First-principles data

formula	case	functional	remark	log10 uptake-rate ratio, Ru(0001) over SiOCH, at 250 °C (lower bound)	log10 uptake-rate ratio, Ru(0001) over SiOCH, at 350 °C (lower bound)	upper limit of log10(R_Ru(0001)/R_SiOCH) for uptake at 250 °C	upper limit of log10(R_Ru(0001)/R_SiOCH) for uptake at 350 °C
clean Ru(0001) vs. SiOCH modelled as methylated a-SiO2 with 2.8 Si-CH3/nm² and 1.4 OH/nm²	initial uptake of tricarbonyl(trimethylenemethane)ruthenium after the inhibitor benzenethiol (100 Pa; a layer with a one-molecule gap in each cell wherever it stays), precursor at 10 Pa	transition-state theory on optB88-vdW//r2SCAN+rVV10 (no better than guessing on published processes)	r2SCAN+rVV10 missed its lab check on sticking probabilities; first steps on ideal surfaces, not a film's selectivity; one patch of a glass that a learned potential made; the limits are for a further step that takes 1 s or no time; the slab may have a lower form; this approach missed its lab check on selectivity; uptake on Ru(0001) may be too high; uptake on SiOCH may be too low	7.5	7.0	9.1	10.5